| crystal | space group | system | functional | remark | relative formation energy of Mo (most stable site = 0) under extreme Ni-rich conditions, at which a native defect forms at no energy cost [eV] | relative formation energy of Mo (most stable site = 0) under extreme Si-rich conditions, at which a native defect forms at no energy cost [eV] | E_f − E_f,min for Mo sites at mid-range chemical potentials [eV] |
|---|---|---|---|---|---|---|---|
| nickel monosilicide | Pnma | Mo-for-Si substitution (Mo_Si) | PBEsol | not checked against measurements | 0.10 | 4.23 | 2.17 |